Computed values

HfV2MoO6 (R3) was studied in SevenNet-0 (machine-learned potential) (remark: doubtful: it relaxed to a cell whose proportions differ from the given one's by over 8%), where its average volume per atom equals 12.0 A^3/atom.
Within rev-vdW-DF2, Al$_{2}$InGaTeSe$_{3}$ (Pm) is found to have an effective mass of electrons of 0.13 m₀.
Zn substituting for Hg in BaHg2 (Imma) (1 in 16) was studied in DFT-PBEsol, where its substitution energy equals 0.58 eV.
A neutral Li interstitial in MgH6Cu3O6Cl2 (P-3m1) (36-atom cell) was studied in PBE0-1/3 (remark: doubtful: the moment doesn't fit the electron count, so bands are partly filled on this k-mesh), where its calculated widest band gap in the vicinity of the Fermi level equals 2.926 eV, its calculated energy gap between occupied and unoccupied states equals 0.000 eV, its total spin magnetic moment of the cell equals 4 μB and its largest local spin magnetic moment μ$_{spin}$ equals 0.774 μB.
Within DFT-PBEsol, a neutral Ta-on-W antisite (next to 3 Mo, 4 Ta and 1 W) in Ta3W4Mo2 (P-3m1) (36-atom cell) is found to have a DOS near E$_{F}$ (about ±0.4 eV) of 0.540 states/eV per atom.
Within DFT-PBEsol, TaNbNi$_{4}$Cu$_{2}$ (Pmm2) is found to have an average volume per atom of 12.2 A^3/atom.
Within DFT-r2SCAN, RbK3In4Sb4H4 (R3m) is found to have an average volume per atom of 29.7 A^3/atom.
Within PBEsol+D3, In4AlP2Sb3 (C2) (remark: doubtful: the gap is so narrow that the bands may be inverted) is found to have an effective mass of electrons of 0.03 m₀.
Within PET-MAD-S 1.6 (machine-learned potential), Cd4Sn2SeS7 (Pm) is found to have a B$_{0}$ of 30 GPa.
Within HISS, the PbN3Br(010) surface (Pnma, no. 62) (4.2 Å thick) is found to have a CBM depth below vacuum of 3.09 eV.
V$_{5}$RhPt$_{4}$ (P4/mmm) was studied in PET-OMAD-S (machine-learned potential), where its ΔE$_{f}$ equals -0.54 eV per atom.
Within TASK, Cu$_\text{Pt}$ in Mg$_{6}$PtGa$_{2}$ (P$\bar{6}$2m) (16.7% Cu) is found to have a DOS near E$_{F}$ (about ±0.4 eV) of 0.309 states/eV per atom.
A neutral I interstitial in Cs4ClI3 (Cmmm) (32-atom cell, from the pure elements) was studied in DFT-r2SCAN (remark: doubtful: the cell, or its vacuum, may be too small for this result), where its energy of formation equals 0.51 eV.
Ga substituting for Bi in tetragonal zircon BiVO4 (I41/amd) (1 in 6) was studied in DFT-HSE06, where its calculated widest band gap in the vicinity of the Fermi level equals 3.990 eV and its calculated energy gap between occupied and unoccupied states equals 3.990 eV.
Within DFT (LDA), neutral V$_\text{Sn}$ in AgCuHgSnTe$_{4}$ (I$\bar{4}$) (32-atom cell) (remark: doubtful: the moment doesn't fit the electron count, so bands are partly filled on this k-mesh) is found to have a total spin magnetic moment of the cell of 0.716 μB and a largest local spin magnetic moment μ$_{spin}$ of 0.107 μB.
Within DFT-HSE06, Se$_\text{P}$ (site 1 of 6) in ordered In$_{0.5}$Al$_{0.5}$P (Cm) (1 in 18) (remark: doubtful) is found to have a substitution energy of 0.73 eV.